Calculated properties

Calculations on InIrCa₄ (space group C2/c) with DFT-r2SCAN yield an Ir 5d orbital occupancy per atom of 8.8, an occupied Ir 5d band center relative to the Fermi level of -2.14 eV, an In 5s orbital occupancy per atom of 1.7, an occupied In 5s band center relative to the Fermi level of -5.26 eV, an In 5p orbital occupancy per atom of 3.6 and an occupied In 5p band center relative to the Fermi level of -1.15 eV. With DFT-r2SCAN, we obtain for SnCa₂O₂S₂ (space group C2/m) a Sn 5s orbital occupancy per atom of 1.0, a Sn 5s-band center vs. VBM (occupied states) of -7.52 eV, a Sn 5p orbital occupancy per atom of 1.5, a Sn 5p-band center vs. VBM (occupied states) of -5.00 eV, an O 2p orbital occupancy per atom of 5.2 and an O 2p-band center vs. VBM (occupied states) of -2.16 eV. Calculations on CuC₆O₄N₈H₄ (space group P1̄) with r²SCAN+rVV10 yield a N 2p orbital occupancy per atom of 3.0, a N 2p-band center vs. VBM (occupied states) of -4.54 eV, a H 1s orbital occupancy per atom of 0.7 and a H 1s-band center vs. VBM (occupied states) of -6.17 eV. Calculations on Al₄Pt₄Th₃ (space group Immm) with DFT-r2SCAN yield an Al 3p orbital occupancy per atom of 2.1 and an occupied Al 3p band center relative to the Fermi level of -3.26 eV. With DFT-r2SCAN, we obtain for Ba2AuAl4Si3 (space group P-4m2) a Si 3p orbital occupancy per atom of 3.2 and an occupied Si 3p band center relative to the Fermi level of -3.47 eV. With DFT-r2SCAN, we obtain for CeMgZn2 (space group Fm-3m) a Ce 5d orbital occupancy per atom of 3.6, an occupied Ce 5d band center relative to the Fermi level of -2.09 eV, a Ce 4f orbital occupancy per atom of 1.2, an occupied Ce 4f band center relative to the Fermi level of -0.43 eV, a Zn 3d orbital occupancy per atom of 9.9 and an occupied Zn 3d band center relative to the Fermi level of -7.44 eV. Calculations on BiNpCl2F6 (space group Pmmn) with r²SCAN+rVV10 yield a Np 5f orbital occupancy per atom of 3.5, a Np 5f-band center vs. VBM (occupied states) of -1.89 eV, a Cl 3p orbital occupancy per atom of 5.4, a Cl 3p-band center vs. VBM (occupied states) of -0.82 eV, a F 2p orbital occupancy per atom of 5.4 and a F 2p-band center vs. VBM (occupied states) of -3.87 eV. Calculations on Sc₈As₃PS₃ (space group R3̄m) with DFT-r2SCAN yield a P 3p orbital occupancy per atom of 4.1, an occupied P 3p band center relative to the Fermi level of -3.53 eV, a S 3p orbital occupancy per atom of 4.8 and an occupied S 3p band center relative to the Fermi level of -5.35 eV. With r²SCAN+rVV10, we obtain for Bi₂AuPtSr (space group P2₁/m) a Pt 5d orbital occupancy per atom of 9.2, an occupied Pt 5d band center relative to the Fermi level of -3.13 eV, an Au 5d orbital occupancy per atom of 9.7, an occupied Au 5d band center relative to the Fermi level of -4.78 eV, a Bi 6s orbital occupancy per atom of 1.9 and an occupied Bi 6s band center relative to the Fermi level of -11.22 eV. With r²SCAN+rVV10, we obtain for C₂H₃CuN₄S (space group P2₁/c) a Cu 3d orbital occupancy per atom of 9.7, a Cu 3d-band center vs. VBM (occupied states) of -1.13 eV, a C 2p orbital occupancy per atom of 2.5, a C 2p-band center vs. VBM (occupied states) of -6.82 eV, a N 2p orbital occupancy per atom of 2.9 and a N 2p-band center vs. VBM (occupied states) of -6.16 eV. With r²SCAN+U, we obtain for SnMnSbO₆ (space group C2/c) a Mn 3d orbital occupancy per atom of 4.8, a Mn 3d-band center vs. VBM (occupied states) of -3.62 eV, a Sn 5s orbital occupancy per atom of 0.6, a Sn 5s-band center vs. VBM (occupied states) of -6.80 eV, a Sn 5p orbital occupancy per atom of 0.9 and a Sn 5p-band center vs. VBM (occupied states) of -4.31 eV. With r²SCAN+rVV10, we obtain for Sn₂Y₆AsTe₃ (space group C2/m) an Y 4d orbital occupancy per atom of 2.0, a Sn 5s orbital occupancy per atom of 1.3, an occupied Sn 5s band center relative to the Fermi level of -7.40 eV, a Sn 5p orbital occupancy per atom of 3.3, an occupied Sn 5p band center relative to the Fermi level of -1.72 eV and an As 4s orbital occupancy per atom of 1.5.